Calculated properties

compound & space group & theory & remark & mean electron effective mass [electron masses] \\
\hline
SrGeN$_2$ & I$\bar{4}$2d & GLLB-SC & - & 0.33 \\
LuGe$_2$NbO$_8$ & I$\bar{4}$ & GGA-PBEsol & doubtful & 1.83 \\
half-Heusler TaPtGa & - & r²SCAN & - & 0.22 \\
CsRbZn$_2$P$_2$ & P$\bar{3}$m1 & r²SCAN & - & 0.40 \\
In$_2$AlGa$_3$P$_6$ & P1 & GGA-PBEsol & - & 0.11 \\
CdMg$_3$Se$_3$Te & R3m & GGA-PBEsol & - & 0.16 \\
CsBeCl$_3$ & C2/m & r²SCAN+D4 & - & 0.42 \\
Zn$_2$GeTe$_4$ & I$\bar{4}$2m & GGA-PBEsol & - & 0.40 \\
CsYRuH$_6$ & F$\bar{4}$3m & HSE06 & doubtful & 1.82 \\
La$_2$LuAlO$_6$ & P2$_1$/c & GGA-PBEsol & doubtful: two programs disagree under PBEsol & 2.61 \\
ZnAlGaSe3Te & P1 & SCAN+rVV10 & doubtful: the cell isn't fully relaxed & 0.19 \\
Zn2SiO4 & I-42m & r²SCAN+D3(BJ)-ATM & - & 0.37 \\
CdZn$_4$S$_3$Te$_2$ & R3m & GGA-PBEsol & - & 0.11 \\
Ca$_2$AsH & P$\bar{3}$m1 & LAK & - & 0.69 \\
Ba$_2$AlNbO$_6$ (barium aluminum niobate) & Fm$\bar{3}$m & GGA-PBEsol & doubtful & 0.97 \\
Sn5SSe2Te2 & R3m & r²SCAN & doubtful: the gap is so narrow that the bands may be inverted & 0.16 \\